Relaxed structures from a DFT study of Zn on Ga's site at the threading mixed (a+c) dislocation in GaN (P63mc)

They can include metastable forms and reference structures, such as a clean host or a free molecule. Learned potentials proposed many of the starting structures, and made any amorphous part.

The defect in the dipole's cell (Ga335N336Zn, net moment 1 μB), relaxed in r2SCAN:
672
Lattice="19.2073 -19.3712 2.4399 18.9034 19.3712 -3.2153 0 0 10.3674" pbc="T T T"
N 16.953 11.998 -1.867
N 21.71 9.215 -1.77
N 20.169 11.985 -1.756
N 23.337 11.994 -1.791
N 15.477 14.848 -1.813
N 18.727 14.77 -1.66
Ga 13.677 10.169 -1.552
N 21.922 14.762 -1.637
Ga 28.053 7.44 -1.49
Ga 26.454 10.159 -1.366
N 20.63 17.535 -1.435
N 17.453 17.573 -1.448
Ga 16.892 10.121 -1.274
Ga 15.337 12.952 -1.319
Ga 24.916 7.425 -1.188
Ga 23.3 10.159 -1.174
Ga 24.939 12.914 -1.184
Ga 26.627 4.721 -1.099
Ga 18.547 7.352 -1.136
Ga 21.759 7.389 -1.077
Ga 20.115 10.134 -1.145
Ga 18.573 12.9 -1.129
Ga 21.775 12.907 -1.089
Ga 17.154 15.701 -1.003
Ga 20.338 4.614 -0.904
Ga 23.515 4.648 -0.924
Ga 20.36 15.672 -0.94
Ga 28.591 2.089 -0.769
Ga 25.461 1.913 -0.677
Ga 19.084 18.452 -0.719
Ga 35.34 0.977 -0.642
Ga 32.209 1.274 -0.626
Ga 19.143 1.822 -0.616
Ga 22.303 1.865 -0.62
Ga 30.316 -0.504 -0.486
N 32.613 4.802 -0.448
Ga 21.061 -0.928 -0.287
Ga 24.222 -0.889 -0.311
Ga 27.363 -0.807 -0.324
N 7.08 4.642 -0.283
Ga 12.851 0.537 -0.124
Ga 34.175 3.798 -0.147
N 10.353 4.576 -0.113
N 8.862 7.398 -0.064
Ga 26.215 -3.631 0.029
Ga 9.882 0.84 0.03
Ga 3.569 0.918 0.046
Ga 6.733 0.911 0.036
N 31.308 -4.387 0.12
N 10.523 10.211 0.099
Ga 29.489 -3.548 0.246
N 12.118 7.327 0.22
Ga 16.793 -3.801 0.317
Ga 5.445 3.696 0.259
Ga 8.654 3.664 0.329
N 29.576 4.757 0.349
N 13.714 4.411 0.404
N 27.992 7.457 0.449
N 13.721 10.184 0.421
Ga 7.21 6.47 0.451
Ga 11.926 3.576 0.557
Zn 31.281 3.896 0.602
Ga 10.428 6.415 0.639
N 15.328 7.285 0.593
N 26.41 10.178 0.579
N 15.374 12.972 0.649
Ga 31.273 -6.285 0.725
N 12.201 -4.773 0.723
N 16.916 10.125 0.692
Ga 15.397 -6.589 0.829
N 26.6 4.686 0.84
N 18.566 7.332 0.827
N 24.897 7.416 0.758
N 20.115 10.135 0.812
N 23.28 10.166 0.776
N 18.572 12.918 0.831
N 24.895 12.944 0.765
N 10.641 -7.439 0.883
N 17.131 4.506 0.933
Ga 29.623 6.575 0.896
N 21.761 7.375 0.877
Ga 12.081 9.208 0.866
N 21.75 12.928 0.865
N 33.478 -1.645 0.996
N 23.526 4.621 1.027
Ga 13.672 6.29 1.018
N 17.133 15.728 0.957
N 20.324 15.704 1.016
N 20.364 4.582 1.056
Ga 28.023 9.265 1.066
Ga 13.693 12.06 1.071
N 7.55 -7.391 1.238
Ga 13.844 -4.067 1.183
Ga 33.127 -3.527 1.243
N 28.626 1.994 1.175
Ga 15.275 9.177 1.19
N 19.042 18.493 1.235
Ga 12.274 -6.586 1.331
N 9.224 -4.667 1.266
N 35.355 1.032 1.318
N 32.222 1.366 1.318
N 19.17 1.779 1.344
N 22.334 1.833 1.337
N 25.492 1.872 1.282
Ga 26.508 6.53 1.332
Ga 24.88 9.249 1.349
Ga 16.932 11.984 1.35
N 30.293 -0.525 1.441
N 16.014 1.634 1.358
Ga 28.204 3.825 1.439
Ga 16.951 6.401 1.408
Ga 18.509 9.201 1.407
Ga 23.34 11.992 1.442
Ga 15.449 14.802 1.398
Ga 10.693 -9.242 1.501
N 6.159 -4.609 1.495
Ga 23.373 6.48 1.53
Ga 21.717 9.226 1.46
Ga 20.157 11.978 1.47
N 11.202 -1.986 1.563
N 24.246 -0.926 1.644
N 27.375 -0.858 1.626
Ga 15.612 3.507 1.595
Ga 20.19 6.451 1.556
Ga 18.702 14.746 1.561
Ga 21.902 14.746 1.592
N 8.058 -1.851 1.681
N 14.766 -1.365 1.707
N 17.907 -1.06 1.727
N 21.085 -0.967 1.67
Ga 35.142 -0.852 1.735
Ga 25.14 3.733 1.7
Ga 9.164 -6.506 1.779
Ga 10.829 -3.824 1.847
N 4.896 -1.833 1.756
N 12.834 0.567 1.805
Ga 18.813 3.652 1.752
Ga 21.999 3.698 1.78
N 34.12 3.876 1.798
Ga 17.429 17.536 1.776
Ga 20.602 17.513 1.792
N 23.035 -3.713 1.95
Ga 32.112 -0.566 1.88
N 19.876 -3.752 2.023
N 26.243 -3.675 1.991
N 3.594 0.942 2.001
N 6.757 0.939 1.991
N 9.897 0.881 1.982
Ga 27.145 1.027 2.006
Ga 30.333 1.471 2.02
N 23.072 -14.724 2.118
Ga 7.766 -3.71 2.132
Ga 17.673 0.827 2.11
Ga 20.808 0.909 2.087
Ga 23.968 0.949 2.059
Ga 33.852 2.021 2.11
N 19.907 -14.72 2.181
N 24.829 -11.967 2.249
N 21.624 -6.488 2.189
N 24.818 -6.459 2.173
N 29.513 -3.556 2.194
N 5.469 3.72 2.217
N 21.631 -11.979 2.264
N 23.27 -9.224 2.259
N 26.488 -9.195 2.32
N 28.058 -6.396 2.326
N 16.772 -3.884 2.254
Ga 4.63 -3.693 2.252
Ga 14.655 0.575 2.253
N 8.685 3.699 2.292
N 16.802 -14.655 2.363
N 18.476 -11.966 2.42
N 20.093 -9.246 2.354
N 18.473 -6.538 2.37
Ga 19.558 -1.886 2.444
Ga 22.719 -1.842 2.391
Ga 25.883 -1.794 2.388
Ga 29.051 -1.663 2.363
Ga 12.881 -1.404 2.407
Ga 9.706 -1.004 2.384
Ga 6.52 -0.931 2.448
N 7.233 6.489 2.412
Ga 19.61 -18.452 2.516
Ga 16.394 -2.037 2.535
Ga 3.347 -0.924 2.484
N 11.959 3.596 2.516
N 30.962 3.788 2.509
N 16.935 -9.255 2.611
N 10.464 6.432 2.606
Ga 21.479 -15.684 2.717
N 15.331 -11.931 2.733
N 31.34 -6.288 2.703
Ga 21.494 -4.624 2.692
Ga 24.671 -4.585 2.671
Ga 11.564 1.699 2.714
Ga 2.045 1.847 2.726
Ga 8.385 1.817 2.723
Ga 5.212 1.85 2.707
Ga 18.344 -15.675 2.824
Ga 23.223 -12.907 2.848
Ga 23.238 -7.371 2.844
N 15.338 -6.56 2.768
Ga 27.93 -4.493 2.799
Ga 32.616 4.705 2.799
N 29.533 6.548 2.837
N 12.116 9.201 2.839
Ga 20.062 -12.918 2.932
Ga 21.696 -10.153 2.933
Ga 24.875 -10.124 2.909
Ga 20.088 -7.411 2.948
Ga 26.444 -7.325 2.901
Ga 18.389 -4.685 2.858
Ga 7.099 4.615 2.939
Ga 28.085 -10.111 3.035
N 13.782 -9.24 3.004
N 13.726 -3.78 3
N 13.734 6.3 2.996
N 27.966 9.245 3.008
N 13.716 12.07 3.045
Ga 18.55 -10.162 3.109
Ga 29.678 -7.269 3.139
Ga 10.359 4.533 3.099
Ga 16.934 -12.882 3.156
N 12.198 -11.899 3.195
Ga 16.967 -7.441 3.23
N 33.114 -3.527 3.197
Ga 8.85 7.382 3.152
N 15.306 9.174 3.162
N 12.212 -6.528 3.271
Ga 15.317 -4.722 3.327
N 26.445 6.489 3.278
N 24.849 9.233 3.296
Ga 10.488 10.198 3.31
N 16.953 11.997 3.317
Ga 15.41 -10.146 3.435
N 10.635 -9.209 3.441
Ga 31.358 -4.42 3.355
N 28.075 3.741 3.376
N 16.977 6.381 3.374
Ga 12.079 7.301 3.429
N 18.523 9.196 3.368
N 21.709 9.215 3.414
N 20.169 11.985 3.427
N 23.336 11.995 3.393
N 15.478 14.846 3.37
N 15.54 3.52 3.53
N 20.178 6.427 3.513
N 23.336 6.448 3.482
N 18.728 14.769 3.523
N 21.922 14.762 3.546
Ga 13.821 -12.83 3.561
N 25.063 3.679 3.648
Ga 13.757 4.42 3.642
Ga 29.651 4.773 3.551
Ga 13.676 10.169 3.632
Ga 13.837 -7.447 3.665
N 9.103 -6.464 3.723
N 35.106 -0.814 3.687
N 18.767 3.621 3.71
N 21.945 3.654 3.734
Ga 28.036 7.457 3.695
N 20.63 17.535 3.748
N 17.453 17.571 3.735
N 10.734 -3.74 3.783
N 32.079 -0.558 3.816
Ga 15.294 7.293 3.804
Ga 26.449 10.165 3.818
Ga 12.265 -10.115 3.864
Ga 16.892 10.121 3.909
Ga 15.337 12.951 3.865
Ga 12.349 -4.729 3.968
N 20.754 0.859 4.04
N 23.907 0.895 4.014
N 27.088 0.975 3.966
N 30.298 1.39 3.967
Ga 18.546 7.352 4.048
Ga 24.91 7.427 3.995
Ga 20.114 10.134 4.038
Ga 23.298 10.16 4.009
Ga 24.938 12.916 4
Ga 10.707 -7.419 4.127
N 7.7 -3.661 4.078
N 17.624 0.787 4.059
N 33.843 2.092 4.057
Ga 17.083 4.556 4.146
Ga 26.605 4.719 4.085
Ga 21.756 7.389 4.106
Ga 18.573 12.9 4.055
Ga 21.774 12.907 4.095
N 4.579 -3.654 4.203
Ga 33.461 -1.723 4.213
N 14.618 0.548 4.186
Ga 17.155 15.7 4.18
Ga 20.36 15.672 4.243
N 22.668 -1.893 4.346
N 25.835 -1.848 4.343
N 28.979 -1.746 4.317
N 12.826 -1.328 4.343
N 9.647 -0.953 4.344
Ga 20.334 4.614 4.28
Ga 23.505 4.648 4.26
N 19.507 -1.94 4.399
N 3.297 -0.883 4.439
N 6.463 -0.885 4.404
Ga 28.585 2.1 4.412
N 19.63 -18.42 4.472
Ga 7.577 -7.39 4.478
Ga 9.254 -4.692 4.509
N 16.391 -2.114 4.486
Ga 35.339 0.977 4.543
Ga 25.458 1.912 4.507
Ga 19.084 18.452 4.464
N 21.445 -4.664 4.644
N 24.644 -4.618 4.631
Ga 32.213 1.264 4.568
Ga 15.989 1.711 4.58
Ga 19.143 1.822 4.568
Ga 22.302 1.865 4.564
N 21.492 -15.66 4.67
Ga 6.152 -4.624 4.73
Ga 30.314 -0.496 4.702
N 11.501 1.782 4.673
N 1.998 1.888 4.679
N 5.169 1.89 4.662
N 8.346 1.866 4.68
N 18.335 -15.64 4.775
N 23.232 -12.89 4.802
N 23.22 -7.386 4.799
N 18.314 -4.741 4.803
N 27.922 -4.541 4.77
Ga 11.15 -2.073 4.796
N 32.543 4.768 4.756
N 20.053 -12.901 4.881
N 21.683 -10.15 4.884
N 24.881 -10.121 4.867
N 20.045 -7.429 4.896
N 26.449 -7.34 4.865
Ga 8.026 -1.884 4.908
Ga 14.737 -1.284 4.944
Ga 17.886 -0.998 4.949
Ga 21.061 -0.928 4.896
Ga 24.221 -0.89 4.873
Ga 27.361 -0.808 4.859
N 7.079 4.642 4.901
N 28.109 -10.111 5.001
Ga 4.867 -1.855 4.984
Ga 34.161 3.791 5.025
N 16.904 -12.859 5.099
N 18.516 -10.161 5.054
N 29.715 -7.286 5.113
Ga 12.851 0.537 5.059
N 10.352 4.576 5.071
N 8.861 7.398 5.12
Ga 18.094 -17.504 5.232
N 16.9 -7.471 5.173
Ga 23.011 -3.679 5.177
Ga 26.214 -3.632 5.213
Ga 9.882 0.84 5.214
Ga 3.568 0.919 5.229
Ga 6.732 0.911 5.22
Ga 23.104 -14.751 5.347
N 15.202 -4.812 5.264
N 31.309 -4.388 5.303
Ga 19.863 -3.712 5.256
N 10.523 10.211 5.282
Ga 19.948 -14.755 5.416
N 15.354 -10.159 5.377
Ga 21.623 -6.463 5.421
Ga 24.801 -6.431 5.4
Ga 29.491 -3.549 5.431
Ga 5.443 3.696 5.442
N 12.118 7.327 5.403
N 13.746 -12.831 5.509
Ga 21.658 -11.991 5.496
Ga 24.838 -11.977 5.475
Ga 23.275 -9.215 5.488
Ga 26.474 -9.19 5.541
Ga 28.023 -6.375 5.544
Ga 16.793 -3.801 5.501
Ga 8.653 3.664 5.513
N 29.547 4.806 5.478
Ga 16.844 -14.704 5.606
Ga 20.118 -9.24 5.591
N 13.764 -7.478 5.606
Ga 18.495 -6.512 5.611
N 13.714 4.411 5.587
Ga 7.21 6.47 5.635
N 27.982 7.47 5.636
N 13.721 10.184 5.605
Ga 18.521 -11.988 5.658
Ga 11.926 3.576 5.741
N 12.198 -10.131 5.804
Ga 10.427 6.415 5.822
N 15.328 7.285 5.777
N 26.406 10.183 5.763
N 15.374 12.971 5.833
Ga 16.981 -9.269 5.852
Ga 31.273 -6.285 5.909
N 12.201 -4.772 5.907
Ga 31.189 4.075 5.885
N 24.891 7.419 5.941
N 16.916 10.125 5.875
N 24.894 12.946 5.949
Ga 15.392 -11.975 5.971
Ga 15.397 -6.588 6.012
N 26.596 4.691 6.028
N 18.565 7.332 6.011
Ga 12.081 9.208 6.05
N 20.114 10.135 5.995
N 23.278 10.167 5.96
N 18.572 12.917 6.015
N 21.75 12.928 6.049
N 10.64 -7.435 6.066
N 17.13 4.505 6.117
Ga 29.609 6.609 6.091
N 21.76 7.375 6.061
N 17.134 15.727 6.141
Ga 13.842 -9.269 6.247
N 33.479 -1.651 6.177
N 20.364 4.582 6.24
N 23.524 4.623 6.212
Ga 13.672 6.29 6.202
N 20.324 15.703 6.2
Ga 28.018 9.277 6.253
Ga 13.693 12.06 6.255
Ga 12.263 -11.924 6.438
N 7.548 -7.387 6.421
N 9.224 -4.666 6.449
Ga 13.845 -4.065 6.367
Ga 33.128 -3.531 6.427
N 28.644 2.024 6.365
Ga 15.275 9.177 6.374
N 19.044 18.492 6.418
Ga 12.274 -6.584 6.515
N 35.36 1.029 6.501
N 32.241 1.341 6.503
N 16.014 1.634 6.541
N 19.171 1.779 6.527
N 22.335 1.833 6.521
N 25.496 1.876 6.464
Ga 26.501 6.537 6.518
Ga 24.878 9.251 6.533
Ga 16.932 11.983 6.534
N 30.293 -0.517 6.625
Ga 28.203 3.854 6.628
Ga 16.951 6.401 6.592
Ga 18.509 9.201 6.59
Ga 21.716 9.226 6.644
Ga 23.339 11.993 6.626
Ga 15.449 14.802 6.582
Ga 10.689 -9.237 6.684
N 6.158 -4.608 6.678
N 11.202 -1.986 6.746
Ga 20.189 6.452 6.74
Ga 23.371 6.481 6.715
Ga 20.156 11.978 6.653
Ga 18.703 14.745 6.745
N 24.247 -0.925 6.827
N 27.377 -0.851 6.808
Ga 15.613 3.506 6.779
Ga 21.902 14.746 6.776
N 8.058 -1.85 6.865
N 4.896 -1.833 6.94
N 14.766 -1.366 6.891
N 17.907 -1.06 6.911
N 21.085 -0.967 6.853
Ga 35.142 -0.853 6.918
Ga 18.813 3.652 6.936
Ga 25.137 3.734 6.884
Ga 9.162 -6.504 6.963
Ga 10.829 -3.823 7.031
N 12.834 0.567 6.989
Ga 21.998 3.698 6.964
N 34.148 3.871 6.958
Ga 17.431 17.535 6.959
Ga 20.602 17.512 6.975
N 23.036 -3.712 7.133
Ga 32.113 -0.575 7.065
N 18.046 -17.456 7.185
N 19.876 -3.752 7.207
N 26.244 -3.672 7.175
N 3.595 0.942 7.184
N 6.758 0.939 7.175
N 9.897 0.882 7.165
Ga 23.972 0.95 7.242
Ga 27.157 1.035 7.184
Ga 30.366 1.495 7.221
N 23.07 -14.724 7.301
Ga 7.765 -3.709 7.316
Ga 17.673 0.827 7.294
Ga 20.809 0.909 7.271
Ga 33.856 2.022 7.294
N 19.9 -14.72 7.365
N 21.63 -11.979 7.447
N 24.828 -11.967 7.433
N 23.27 -9.224 7.443
N 21.624 -6.488 7.373
N 24.818 -6.458 7.357
N 16.772 -3.884 7.438
Ga 4.629 -3.692 7.435
N 29.514 -3.553 7.377
Ga 14.655 0.575 7.436
N 5.47 3.72 7.4
N 16.782 -14.653 7.547
N 20.093 -9.247 7.538
N 26.488 -9.195 7.503
N 28.059 -6.394 7.509
Ga 29.053 -1.659 7.546
N 8.685 3.699 7.475
N 18.473 -11.967 7.603
N 18.473 -6.54 7.554
Ga 19.558 -1.886 7.628
Ga 22.72 -1.841 7.575
Ga 25.885 -1.789 7.572
Ga 12.881 -1.404 7.59
Ga 9.706 -1.004 7.568
Ga 6.52 -0.931 7.632
N 7.233 6.489 7.595
Ga 19.608 -18.451 7.7
Ga 16.394 -2.037 7.719
Ga 3.347 -0.924 7.668
N 11.959 3.596 7.699
N 31.084 3.742 7.699
N 16.934 -9.258 7.794
N 10.464 6.432 7.789
Ga 21.475 -15.683 7.9
N 15.328 -11.939 7.914
N 31.34 -6.288 7.887
Ga 21.494 -4.623 7.876
Ga 24.672 -4.583 7.855
Ga 11.564 1.699 7.898
Ga 2.046 1.847 7.909
Ga 8.385 1.818 7.907
Ga 5.213 1.851 7.891
Ga 18.334 -15.674 8.007
Ga 23.222 -12.907 8.031
Ga 23.239 -7.371 8.027
N 15.338 -6.561 7.951
Ga 18.389 -4.685 8.042
Ga 27.931 -4.491 7.983
Ga 32.696 4.693 8.022
N 29.555 6.516 8.033
N 12.116 9.201 8.022
Ga 20.06 -12.918 8.115
Ga 21.696 -10.153 8.117
Ga 24.875 -10.124 8.093
Ga 20.088 -7.411 8.132
Ga 26.444 -7.324 8.085
Ga 7.1 4.615 8.122
Ga 28.084 -10.11 8.219
N 13.783 -9.24 8.187
N 13.726 -3.781 8.184
N 13.735 6.3 8.18
N 27.972 9.235 8.194
N 13.716 12.071 8.229
Ga 16.935 -12.883 8.344
Ga 18.55 -10.163 8.293
Ga 29.678 -7.269 8.323
Ga 10.359 4.533 8.283
Ga 8.85 7.382 8.336
N 15.306 9.174 8.346
N 12.193 -11.893 8.379
Ga 16.967 -7.442 8.413
N 33.116 -3.528 8.381
N 12.212 -6.528 8.454
Ga 15.317 -4.723 8.51
Ga 31.36 -4.42 8.54
N 26.451 6.488 8.46
N 24.852 9.232 8.479
Ga 10.489 10.198 8.494
Ga 15.409 -10.147 8.619
N 10.634 -9.206 8.625
N 28.13 3.765 8.579
N 16.978 6.381 8.558
Ga 12.079 7.302 8.613
N 18.523 9.196 8.552
Ga 13.822 -12.806 8.746
N 15.541 3.52 8.714
Ga 29.763 4.724 8.746
N 20.18 6.427 8.697
N 23.34 6.448 8.666
Ga 13.838 -7.446 8.849
N 25.081 3.681 8.83
Ga 13.758 4.421 8.826
N 9.103 -6.463 8.907
N 35.109 -0.815 8.87
N 18.77 3.621 8.894
N 21.951 3.656 8.918
Ga 12.264 -10.107 9.049
N 10.734 -3.74 8.967
N 32.083 -0.561 9.002
Ga 15.295 7.293 8.987
N 27.088 0.979 9.143
Ga 12.349 -4.728 9.152
N 17.624 0.788 9.243
N 20.755 0.86 9.224
N 23.909 0.897 9.197
N 30.291 1.363 9.158
N 33.85 2.093 9.242
Ga 10.707 -7.416 9.311
N 7.699 -3.66 9.262
Ga 17.085 4.556 9.33
N 4.579 -3.654 9.387
Ga 33.465 -1.722 9.398
N 14.619 0.548 9.37
N 22.669 -1.891 9.529
N 25.836 -1.845 9.526
N 28.977 -1.752 9.502
N 12.826 -1.328 9.527
N 9.647 -0.952 9.527
N 19.508 -1.939 9.582
N 3.297 -0.883 9.622
N 6.463 -0.885 9.588
N 19.632 -18.421 9.656
Ga 7.575 -7.386 9.662
Ga 9.254 -4.691 9.693
N 16.391 -2.114 9.669
N 21.445 -4.663 9.828
N 24.644 -4.617 9.815
Ga 15.989 1.711 9.764
N 5.17 1.891 9.846
N 21.496 -15.66 9.853
Ga 6.152 -4.623 9.914
N 11.501 1.782 9.856
N 2 1.888 9.863
N 8.346 1.866 9.863
N 18.346 -15.642 9.956
N 23.233 -12.89 9.986
N 23.22 -7.386 9.982
N 26.449 -7.34 10.049
N 18.315 -4.74 9.987
N 27.921 -4.543 9.954
Ga 11.15 -2.073 9.98
N 20.056 -12.9 10.065
N 21.684 -10.15 10.068
N 24.881 -10.121 10.051
N 20.046 -7.429 10.079
Ga 8.026 -1.884 10.092
Ga 14.737 -1.284 10.128
Ga 17.886 -0.998 10.133
N 18.518 -10.16 10.238
N 28.109 -10.11 10.185
Ga 4.867 -1.855 10.168
N 16.91 -12.858 10.284
N 29.715 -7.285 10.297
Ga 18.096 -17.505 10.415
N 16.901 -7.47 10.356
N 15.202 -4.813 10.448
Ga 19.863 -3.712 10.439
Ga 23.012 -3.678 10.36
Ga 23.106 -14.751 10.53
Ga 19.954 -14.755 10.599
N 15.357 -10.157 10.559
Ga 21.624 -6.462 10.605
Ga 24.801 -6.431 10.583
N 13.761 -12.836 10.679
Ga 21.66 -11.99 10.68
Ga 24.838 -11.976 10.658
Ga 23.276 -9.215 10.672
Ga 26.474 -9.19 10.725
Ga 28.023 -6.375 10.728
Ga 16.86 -14.705 10.787
Ga 18.525 -11.986 10.843
Ga 20.119 -9.239 10.775
N 13.764 -7.48 10.789
Ga 18.495 -6.511 10.794
N 12.201 -10.139 10.989
Ga 16.983 -9.268 11.036
Ga 15.397 -11.972 11.159
Ga 13.843 -9.271 11.432
Ga 12.28 -11.935 11.623
N 18.05 -17.458 12.368
